crystal, method, "near-Fermi-level density of states (DOS, window half-width ≈ 0.4 eV) [states/eV per atom]"
NiAs-type AlP, MGGAC, 0.103